Computed values

Q: What does BEEF-vdW on rescaled rev-vdW-DF2 geometries give for substitutional Br at a site 3.1 Å below the W(100) surface (remark: the same calculation in rev-vdW-DF2 missed its lab check on pure metals)?
A: The substitution energy (Br taken from gaseous HBr minus ½ H2, W returned to solid W) is 5.14 eV.

Q: What does rev-vdW-DF2 give for substitutional Ge on the Si site 3.1 Å below the Ni-terminated δ-Ni2Si(100) surface (crystal axes b, a, c in order of increasing length) (remark: this method missed its lab check on pure metals; the clean slab may be magnetic)?
A: The substitution energy (Ge taken from solid Ge, Si returned to solid Si) is 0.75 eV.

Task: estimate the r2SCAN result for Ir-for-Ta substitution in amorphous TaC (sample mean, one value per site) (remark: not checked against measurements; a learned potential made the glass).
Answer: substitution energy (against bulk Ir and bulk Ta) 1.97 eV

Q: What does rev-vdW-DF2 give for H in place of one Si atom in the top plane of the Si-terminated tetragonal WSi2(112) surface (H sits at the side of the vacancy, whose formation is included) (remark: this method missed its lab check on pure metals)?
A: The substitution energy (H taken from gaseous ½ H2, Si returned to solid Si) is 0.38 eV and the segregation energy (from the like site 4.4 Å deep, negative if this site is favored) is -1.83 eV.

Q: What does BEEF-vdW on rescaled rev-vdW-DF2 geometries give for the Mo_Nb defect 3.3 Å beneath the Si-terminated (10-12) surface of NbSi2 (remark: the same calculation in rev-vdW-DF2 missed its lab check on pure metals)?
A: The substitution energy (Mo taken from solid Mo, Nb returned to solid Nb) is 0.27 eV and the segregation energy (from the like site 4.1 Å deep, negative if this site is favored) is -0.03 eV.

Task: estimate the rev-vdW-DF2 result for Al in place of one Si atom 1.6 Å below the Ni/Si-terminated NiSi(010) surface (axes b < a < c) (remark: this method missed its lab check on pure metals).
Answer: substitution energy (Al taken from solid Al, Si returned to solid Si) 0.03 eV and segregation energy (from the like site 5.0 Å deep, negative if this site is favored) 0.07 eV

Q: What does RPBE on r2SCAN geometries give for W-for-Nb substitution in amorphous Ni60Nb40 (sample mean, one value per site) (remark: not checked against measurements; a learned potential made the glass; only 2 sites gave a value)?
A: The substitution energy (against bulk W and bulk Nb) is 0.63 eV.

Task: estimate the RPBE on rescaled rev-vdW-DF2 geometries result for N in place of one Si atom in the top plane of the Si-terminated MnP-type RhSi(011) surface (N relaxes to an off-site position, axes chosen so that b < a < c) (remark: the same calculation in rev-vdW-DF2 missed its lab check on pure metals; metastable, as the impurity lies lower away from the site).
Answer: substitution energy (N taken from gaseous NH3 minus 3/2 H2, Si returned to solid Si) 3.88 eV and segregation energy (from the like site 4.2 Å deep, negative if this site is favored) -1.04 eV

Q: What does PBEsol on r2SCAN geometries give for Cu-for-Zr substitution in amorphous Ru50Zr50 (sample mean, one value per site) (remark: not checked against measurements; a learned potential made the glass; only 1 site gave a value)?
A: The substitution energy (against bulk Cu and bulk Zr) is 1.75 eV.

Task: estimate the RPBE on rescaled rev-vdW-DF2 geometries result for the Si-terminated tetragonal MoSi2(112) surface with one Si atom at 2.5 Å depth replaced by As (remark: the same calculation in rev-vdW-DF2 missed its lab check on pure metals).
Answer: substitution energy (As taken from gaseous AsH3 minus 3/2 H2, Si returned to solid Si) 0.44 eV and segregation energy (from the like site 4.4 Å deep, negative if this site is favored) 0.11 eV

Task: estimate the rev-vdW-DF2 result for Ge in place of one Ni atom in the top plane of the ferromagnetic Ni(111) surface (remark: this method missed its lab check on pure metals).
Answer: substitution energy (Ge taken from solid Ge, Ni returned to ferromagnetic solid Ni) -1.64 eV and segregation energy (from the like site 4.0 Å deep, negative if this site is favored) -0.81 eV

Q: What does RPBE on rescaled rev-vdW-DF2 geometries give for Ge in place of one Ru atom 0.3 Å below the Ru(10-11) surface (remark: the same calculation in rev-vdW-DF2 missed its lab check on pure metals)?
A: The substitution energy (Ge taken from solid Ge, Ru returned to solid Ru) is -1.29 eV and the segregation energy (from the like site 4.4 Å deep, negative if this site is favored) is -1.54 eV.

Q: What does r2SCAN+rVV10 on rescaled rev-vdW-DF2 geometries give for substitutional Al at a site 1.8 Å below the Rh(100) surface (remark: the same calculation in rev-vdW-DF2 missed its lab check on pure metals)?
A: The substitution energy (Al taken from solid Al, Rh returned to solid Rh) is -2.06 eV and the segregation energy (from the like site 3.7 Å deep, negative if this site is favored) is -0.33 eV.

Q: What does r2SCAN+rVV10 on rescaled rev-vdW-DF2 geometries give for I in place of one Ta atom 4.2 Å below the Si-terminated TaSi2(10-12) surface (remark: the same calculation in rev-vdW-DF2 missed its lab check on pure metals; metastable, as a structure with a displaced host atom lies lower)?
A: The substitution energy (I taken from gaseous HI minus ½ H2, Ta returned to solid Ta) is 7.26 eV.

Q: What does r2SCAN+rVV10 on rescaled rev-vdW-DF2 geometries give for Al in place of one Ir atom 2.3 Å below the Al/Ir-terminated IrAl(110) surface (remark: the same calculation in rev-vdW-DF2 missed its lab check on pure metals)?
A: The substitution energy (Al taken from solid Al, Ir returned to solid Ir) is 1.22 eV and the segregation energy (from the like site 4.4 Å deep, negative if this site is favored) is -0.76 eV.

Task: estimate the RPBE on rescaled rev-vdW-DF2 geometries result for substitutional P at a site 2.1 Å below the Mo(110) surface (remark: the same calculation in rev-vdW-DF2 missed its lab check on pure metals).
Answer: substitution energy (P taken from gaseous PH3 minus 3/2 H2, Mo returned to solid Mo) 0.40 eV and segregation energy (from the like site 4.4 Å deep, negative if this site is favored) 0.10 eV

Q: What does RPBE on rescaled rev-vdW-DF2 geometries give for Sn in place of one Si atom in the top plane of the Co/Si-terminated CoSi2(110) surface (remark: the same calculation in rev-vdW-DF2 missed its lab check on pure metals)?
A: The substitution energy (Sn taken from solid α-Sn, Si returned to solid Si) is 0.03 eV and the segregation energy (from the like site 3.8 Å deep, negative if this site is favored) is -1.68 eV.

Q: What does BEEF-vdW on rescaled rev-vdW-DF2 geometries give for substitutional W at a site 4.6 Å below the Nb(110) surface (remark: the same calculation in rev-vdW-DF2 missed its lab check on pure metals)?
A: The substitution energy (W taken from solid W, Nb returned to solid Nb) is -0.09 eV.

Q: What does rev-vdW-DF2 give for gallium replacing one host atom in the outermost plane of the palladium (100) surface (remark: this method missed its lab check on pure metals)?
A: The substitution energy (Ga taken from gaseous GaH3 minus 3/2 H2, Pd returned to solid Pd) is -3.61 eV and the segregation energy (from the like site 3.9 Å deep, negative if this site is favored) is -0.02 eV.

Task: estimate the rev-vdW-DF2 result for one molybdenum atom incorporated on the nickel sublattice of NiAl at 2.1 Å below the Al/Ni-terminated (110) face (remark: this method missed its lab check on pure metals).
Answer: substitution energy (Mo taken from solid Mo, Ni returned to ferromagnetic solid Ni) 2.02 eV and segregation energy (from the like site 4.2 Å deep, negative if this site is favored) 0.27 eV

Q: What does BEEF-vdW on rescaled rev-vdW-DF2 geometries give for one Mg-for-Si substitution 0.6 Å deep in C54-type TiSi2(111) with Si termination (lattice constants ordered a < b < c, magnesium displaced from the site upon relaxation) (remark: the same calculation in rev-vdW-DF2 missed its lab check on pure metals; the clean surface is partly reconstructed)?
A: The substitution energy (Mg taken from solid Mg, Si returned to solid Si) is 0.73 eV and the segregation energy (from the like site 4.4 Å deep, negative if this site is favored) is -0.69 eV.

Task: estimate the r2SCAN+rVV10 on rescaled rev-vdW-DF2 geometries result for substitutional Ge on one Al site 5.3 Å below the Al-terminated Al3Ta(110) surface (remark: the same calculation in rev-vdW-DF2 missed its lab check on pure metals).
Answer: substitution energy (Ge taken from solid Ge, Al returned to solid Al) 0.58 eV

Task: estimate the r2SCAN+rVV10 on rescaled rev-vdW-DF2 geometries result for Ga substituting for one Cu atom at a depth of 1.0 Å in Al-terminated θ-CuAl2(001) (remark: the same calculation in rev-vdW-DF2 missed its lab check on pure metals).
Answer: substitution energy (Ga taken from gaseous GaH3 minus 3/2 H2, Cu returned to solid Cu) -0.99 eV and segregation energy (from the like site 3.5 Å deep, negative if this site is favored) -0.36 eV

Q: What does r2SCAN+rVV10 on rescaled rev-vdW-DF2 geometries give for the Ti_Sc defect in the topmost plane of the Sc-terminated (010) surface of ScSi (axes c < a < b) (remark: the same calculation in rev-vdW-DF2 missed its lab check on pure metals)?
A: The substitution energy (Ti taken from solid Ti, Sc returned to solid Sc) is 0.87 eV and the segregation energy (from the like site 4.8 Å deep, negative if this site is favored) is 0.36 eV.